{"compound": "CH2CH2I on the (0001) surface of ruthenium precovered with 4.9 iodine atoms per nm²", "system": "1.02 nm² surface supercell", "method": "rev-vdW-DF2", "remark": "an adsorbed state may be short-lived", "smallest bond length between C of the adsorbate and Ru of the surface [angstrom]": 2.23, "smallest bond length between I of the adsorbate and Ru of the surface [angstrom]": 2.66, "length of the longest C-H bond within the adsorbed species [angstrom]": 1.10, "adsorbate C–C bond length [angstrom]": 1.47, "adsorbate C–I bond length [angstrom]": 2.33}
{"compound": "polar orthorhombic (Pca21) Hf0.5Zr0.5O2 with N on 3.12% of the anion sites and compensating vacancies on 1.56% of the O sites", "system": "clamped to the polar phase's (111) plane at -2% biaxial strain, in its own lowest orientation, one quasi-random Hf16Zr16O61N2 cell", "method": "r2SCAN+rVV10", "V/N_cation [Å³]": 32.94, "(σxx + σyy)/2 with z along the plane normal, tensile positive [GPa]": -7.6}
{"compound": "NiF2 (bulk)", "space_group": "P42/mnm", "system": "etch reaction NiF2(s) + 2 C2H6(g) → Ni(C2H5)2(g) + 2 HF(g)", "method": "r2SCAN+rVV10", "overall reaction energy per atom removed [eV]": 5.37}
{"compound": "EtOH adsorbed on fluorinated wurtzite ZnO(0001), with 5.6 bridging F per nm²", "system": "adsorbed without dissociation, 0.92/nm²", "method": "HSE06-D3//r2SCAN+rVV10", "remark": "not checked against measurements; the slab has an unscreened polarization field; a bond of the surface opens", "Ead (negative values indicate attraction to the surface) [eV]": -1.40}
{"compound": "hexagonal La2O3", "space_group": "P-3m1", "system": "Co on La's site, net spin 3 μB at charge -1 and 2 μB at charge -2, in a metastable form at charge -1", "method": "DD-r2SCAN", "remark": "it has rearranged away from the named sites; such values missed their lab check", "vertical optical ionization energy, electron to the conduction band, initial charge state -2 [eV]": 3.10}
{"compound": "reaction Si3H8* → SiH3SiH2* + SiH3* on Si-terminated CoSi2(111) precovered with 3.4 (EtCp) per nm²", "system": "1.49 nm² surface supercell", "method": "rev-vdW-DF2", "remark": "this method missed its lab check on clean surfaces' barriers; the layer has a lower arrangement that the search missed; only an estimate, as no saddle converged; the clean surface's cell may differ in width; it binds differently on the clean surface", "ΔEa,app (covered − clean), with gas-phase reference states [eV]": 2.41}
{"compound": "gaseous Ni(CO)3(PH3)", "system": "name: tricarbonyl(phosphine)nickel", "method": "binary-encounter-Bethe (BEB) theory on G0W0 levels//ωB97X-D3(BJ)", "remark": "not checked against measurements", "⟨σ_ion v⟩ for Maxwellian electrons at kT_e = 2 eV [m³/s]": 5.6e-16, "⟨σ_ion v⟩ for Maxwellian electrons at kT_e = 3 eV [m³/s]": 3.6e-15, "⟨σ_ion v⟩ for Maxwellian electrons at kT_e = 5 eV [m³/s]": 2.1e-14, "⟨σ_ion v⟩ for Maxwellian electrons at kT_e = 10 eV [m³/s]": 1.1e-13}
{"compound": "amorphous InZnO_x (In/Zn = 1/3)", "system": "In atom (bonded to 6 O; 3.52 Å from the defect) at an O vacancy (charge 0; the missing O was bonded to 2 In and 1 Zn; nearest metals Zn at 1.2 Å, In at 1.9 Å, In at 2.1 Å, Zn at 3.2 Å and Zn at 3.4 Å)", "method": "DFT-r2SCAN", "remark": "not checked against measurements; a learned potential made the glass; with the core hole its sign may differ", "initial-state In 1s binding energy relative to the average for indium in the defect-free film [eV]": 0.28, "change in the atom's initial-state In 1s binding energy on introducing the defect [eV]": 0.14}
{"compound": "3C-silicon carbide", "space_group": "No. 216", "system": "Ni substituting for Si (NiSi), 3C polytype, charge +1, spin 1/2, about C3v symmetry, nucleus: Ni with 4 C at 1.92 to 1.93 Å, part of the defect and with the most spin", "method": "DD-PBE0 on HSE06 geometries", "atomic spin population (Voronoi partitioning) [electrons]": 0.515}
{"compound": "amorphous Ga-Zn oxide (Ga:Zn = 2:1)", "system": "Zn atom (bonded to 4 O; 3.93 Å from the defect) at interstitial H (charge +1; as a hydroxyl; nearest metals Ga at 2.4 Å, Zn at 2.4 Å, Ga at 2.6 Å, Ga at 3.1 Å and Ga at 3.3 Å)", "method": "DFT-r2SCAN", "remark": "not checked against measurements; a learned potential made the glass; without the cell's charged background, about 0.2 eV higher per unit of positive charge; with the core hole its sign may differ", "initial-state Zn 1s binding energy relative to the average for zinc in the defect-free film [eV]": 0.30, "change in the atom's initial-state Zn 1s binding energy on introducing the defect [eV]": 0.15}
{"compound": "reaction MoBr* → Mo* + Br* on Mo/Si-terminated tetragonal MoSi2(110)", "method": "optB88-vdW//rev-vdW-DF2", "remark": "the same calculation in rev-vdW-DF2 missed its lab check; the saddle has no imaginary mode on a rigid slab", "activation energy from the adsorbed reactant [eV]": 0.84}
{"compound": "corundum-type gallium oxide", "system": "Mg substituting for Ga (MgGa), defects of charge +1 at 1×10²⁰ cm⁻³, no scattering by free electrons or holes, mean over crystal directions", "method": "r2SCAN + T-matrix and Boltzmann transport", "remark": "this method missed its lab check on dopants that give free carriers; the defect's scattering is probably a little low", "300 K lattice thermal conductivity with phonon MFPs boundary-limited to 20 nm [W/mK]": 5.33, "300 K lattice thermal conductivity with phonon MFPs boundary-limited to 100 nm [W/mK]": 8.01, "300 K lattice thermal conductivity with phonon MFPs boundary-limited to 1000 nm [W/mK]": 11.7}